DFT results

Task: estimate the r2SCAN meta-GGA result for In₅Cr₂Hf₄ (P2/m).
Answer: hafnium 5d density of states at the Fermi energy per eV per hafnium atom 0.48, chromium 3d density of states at the Fermi energy per eV per chromium atom 0.40, indium 5s density of states at the Fermi energy per eV per indium atom 0.016 and indium 5p density of states at the Fermi energy per eV per indium atom 0.17